Computed values

Within HISS, a N interstitial defect in monoclinic zirconia [P21/c, no. 14] (net spin 0 μB at charge +1 and 1 μB at charge 0, in a metastable form at charge +1) (remark: one charge is never the lowest (negative U)) is found to have a ΔQ in the one-dimensional configuration coordinate diagram (+1/0) of 6.54 amu^½ Å and a ΔR_max between charge states +1 and 0 of 0.98 Å. A Ni atom occupying a Sn lattice site in rutile tin dioxide [P42/mnm, no. 136] (net spin 3 μB at charge -1 and 2 μB at charge -2) was studied in r2SCAN (remark: the spin is unsure), where its ΔQ in the one-dimensional configuration coordinate diagram (-1/-2) equals 0.88 amu^½ Å and its ΔR_max between charge states -1 and -2 equals 0.07 Å. near-interface Hf_Si in the HfO2/Si(001) system (8.1 Å into the Si from interface 2, the lower (001) face of Si against HfO2, at a site bonded to 4 Si) was studied in HSE06 (remark: one site in one model; one charge is only metastable; includes a wider rearrangement of the stack; its depth differs with its charge; includes rebonding), where its ΔQ = (Σ m_i ΔR_i²)^½ between charge states +2 and 0 equals 29.4 amu^½ Å. A Ga atom occupying an Al lattice site paired with a vacant N site in wurtzite aluminum nitride [P63mc, no. 186] (net spin 1 μB at charge 0 and 0 μB at charge -1, in a metastable form at charge 0) was studied in HISS, where its ΔQ in the one-dimensional configuration coordinate diagram (0/-1) equals 1.58 amu^½ Å and its ΔR_max between charge states 0 and -1 equals 0.12 Å. A Nb atom occupying an Al lattice site in α-alumina (net spin 1 μB at charge +1 and 2 μB at charge 0) was studied in r2SCAN, where its ΔQ in the one-dimensional configuration coordinate diagram (+1/0) equals 1.18 amu^½ Å and its ΔR_max between charge states +1 and 0 equals 0.10 Å. Within DD-r²SCAN, a substitutional S atom in diamond (carbon) (net spin 0 μB at charge +2 and 1 μB at charge +1) is found to have a ΔQ in the one-dimensional configuration coordinate diagram (+2/+1) of 0.94 amu^½ Å and a ΔR_max between charge states +2 and +1 of 0.15 Å. Within HSE06, O_i point defect near the interface of a-Al2O3 on a-SiO2 (2.7 Å into the amorphous Al2O3 from interface 1, bonded to 1 Al + 1 Si at charge 0, bonded to 3 Al at charge -2) (remark: one site in one model; includes a wider rearrangement of the stack; the defect moves or rebonds away from this site; not converged with the cell's size; this method missed its lab check; includes rebonding) is found to have a ΔQ = (Σ m_i ΔR_i²)^½ between charge states 0 and -2 of 24.3 amu^½ Å. Sb on Si's site next to Te on Si's site in diamond cubic Si [Fd-3m] (net spin 0 μB at charge +3 and 1 μB at charge +2) was studied in HISS (remark: the pair isn't bound at some charges), where its ΔQ in the one-dimensional configuration coordinate diagram (+3/+2) equals 2.91 amu^½ Å and its ΔR_max between charge states +3 and +2 equals 0.25 Å. A Cr atom occupying a Hf lattice site in HZO [Pc, no. 7] (net spin 3 μB at charge -1 and 4 μB at charge -2) was studied in HSE06, where its ΔQ in the one-dimensional configuration coordinate diagram (-1/-2) equals 2.61 amu^½ Å and its ΔR_max between charge states -1 and -2 equals 0.32 Å. Within r2SCAN, an O atom occupying a N lattice site paired with a vacant N site in wurtzite gallium nitride [P63mc, no. 186] (net spin 0 μB at charge +2 and 1 μB at charge +1, in a metastable form at charge +2) (remark: the pair isn't bound at some charges) is found to have a ΔQ in the one-dimensional configuration coordinate diagram (+2/+1) of 2.81 amu^½ Å and a ΔR_max between charge states +2 and +1 of 0.18 Å. A Ta interstitial defect in zincblende gallium arsenide [F-43m, no. 216] (net spin 3 μB at charge +2 and 2 μB at charge +1) was studied in r2SCAN, where its ΔQ in the one-dimensional configuration coordinate diagram (+2/+1) equals 2.48 amu^½ Å and its ΔR_max between charge states +2 and +1 equals 0.09 Å. Within HSE06, interstitial H near the Ge(110)/GeO2 interface (0.9 Å into the amorphous GeO2 from interface 2, bonded to 1 O at charge +1, bonded to 1 O at charge -1) (remark: one site in one model; a metastable level; includes a wider rearrangement of the stack; the H stays a proton, with its electrons on the stack's own atoms; this method missed its lab check) is found to have a ΔQ = (Σ m_i ΔR_i²)^½ between charge states 0 and -1 of 13.8 amu^½ Å. An Al atom occupying a Si lattice site paired with a vacant O site in quartz (silica) [P3221, no. 154] (net spin 0 μB at charge +1 and 1 μB at charge 0, in a metastable form at charge +1) was studied in DD-r²SCAN (remark: it has rearranged away from the named sites; one charge is never the lowest (negative U)), where its ΔQ in the one-dimensional configuration coordinate diagram (+1/0) equals 9.72 amu^½ Å and its ΔR_max between charge states +1 and 0 equals 1.18 Å. Within HISS, an Al atom occupying a Si lattice site in zircon-type ZrSiO4 (net spin 2 μB at charge +1 and 1 μB at charge 0) (remark: the same atoms are lower as another defect) is found to have a ΔQ in the one-dimensional configuration coordinate diagram (+1/0) of 2.56 amu^½ Å and a ΔR_max between charge states +1 and 0 of 0.20 Å.